First-principles data

We ran r²SCAN on the (10-1) surface of M'-YTaO4 (outermost layer O, subsurface O and YTa) and found that its vertical relaxation of surface oxygen (negative towards the centre of the slab) is 0.25 Å.

We ran r²SCAN on the (001) surface of TiNiGe (space group Pnma) (outermost layer Ni, subsurface Ge) and found that its vertical relaxation of surface nickel (negative towards the centre of the slab) is -0.21 Å.

We ran r²SCAN on the (001) surface of Zn2O(SO4) (space group C2/m) (outermost layer O, subsurface S) and found that its vertical relaxation of surface oxygen (negative towards the centre of the slab) is -0.05 Å.

We ran r²SCAN on the (100) surface of Sc3CoIn2 (space group P4/mmm) (ending in half a plane of Sc over CoIn2) and found that its vertical relaxation of surface scandium (negative towards the centre of the slab) is -0.25 Å.